Calculated properties

Crystal, Symmetry, Case, Theory, Remark, Substitutional energy [eV]
ordered GaP0.2As0.8, No. 8, "Se substituting for As (Se_As) (site 1 of 4), 1 in 20", PBEsol, doubtful, 0.16